orthorhombic SrIn2S4 in Fddd, Ni_In, 32h site at (0.09, 0, 0.95), under the most favorable growth conditions for the defect by r²SCAN+rVV10 with HSE06 band edges (remark: further charges may be stable) -> formation energy (charge +3, Fermi level at VBM) 1.89 eV, formation energy (charge +2, Fermi level at VBM) 0.99 eV, formation energy (charge +1, Fermi level at VBM) 0.94 eV, formation energy (charge 0, Fermi level at VBM) 1.33 eV, formation energy (charge -1, Fermi level at VBM) 2.71 eV, formation energy (charge -2, Fermi level at VBM) 6.02 eV